Simulation summary

At the DFT (r2SCAN) level, YPd [Pnma] shows a cell volume per atom of 22.2 A^3/atom.
At the r2SCAN+rVV10 level, NaF2 [Pnnm] shows a magnetic moment of 0.33 Bohr magnetons per atom.
At the DFT (r2SCAN) level, tricopper arsenide [Cmcm] shows an elastic shear modulus of 37 GPa and a modulus of elasticity in tension of 101 GPa.
At the PBE0 level, Li47TcO23N [Pm] (remark: the magnetic order is undecided) shows a maximum local moment m_max of 2.48 Bohr magnetons and a μ_0M_s of 0.10 T.
At the DFT (r2SCAN) level, YZr5N8 [Pmn21] shows an enthalpy of formation of -1.68 eV per atom.
According to r2SCAN+rVV10, ordered KW3Se1.5S1.5 [P-3] has a weighted surface energy of the Wulff shape of 0.42 J m⁻², a fraction of the Wulff shape covered by the predominant {hkl} family of 84 %, a flatness of the equilibrium crystal habit of 1, an elongation of the equilibrium crystal shape of 4.28, a sphericity Ψ of the equilibrium particle shape of 0.74 and a nanoparticle formation energy (size 5 nm) of -0.559 eV per atom.
At the DFT (r2SCAN) level, the (012) surface of SrRhGa4 [Pmma] shows a work function of 3.78 eV.
At the hybrid DFT (HSE06) level, PrNbO4 [C2/c] (remark: 4f levels left out) shows a theoretical VBM–CBM gap of 5.31 eV.
According to hybrid DFT (HSE06), CuZn10Ga3Al4V6N24 [P1] has a theoretical VBM–CBM gap of 2.21 eV.
According to vdW-DF-cx, Sb(SeO3)F3 [R-3m] has a barrier height for layer gliding of 0.60 meV Å⁻² and an interlayer slip barrier (harder-to-shear interface if there are two) of 0.91 meV Å⁻².
According to the tool for HSE06 with many-body dispersion, Bi2TeS2 [P321] (scheme: MBD-FI, parts: layers) has a HSE06 exfoliation energy without dispersion correction of -1.7 meV Å⁻².
At the r2SCAN+rVV10 level, Hg2GeTe2Se2 [C2] shows a calculated density of 7.10 g/cm^3 and a cohesion energy of 2.45 eV per atom.
According to DFT (r2SCAN), H at an interstitial site (H_i) in Ca2MgPd13Si2 [P4/mmm] has a binding energy Eb of one inserted H atom of 0.57 eV, a volume change on inserting one H atom of 2.1 Å³ and a change in total cell magnetisation on addition of one hydrogen atom of 0.00 Bohr magnetons.
At the r2SCAN+rVV10 level, Gd3NTe3 [P21/c] shows a theoretical Eg (direct) of 1.37 eV.
According to r2SCAN+U+rVV10, AgNiF6 [P-1] has a maximum local moment m_max of 0.55 Bohr magnetons, a μ_0M_s of 0.00 T and an energetic preference for ferromagnetism over the lowest-lying alternative ordering of -4 meV per magnetic atom.
According to DFT (r2SCAN), Sc2IrCu [Fm-3m] has a magnetic moment of 0.00 Bohr magnetons per atom.